{"formula": "PtPdNi₂Si₄", "sg": "#6", "xc": "PET-OMat-S (machine-learned potential)", "volume [Å³ per atom]": 13.7}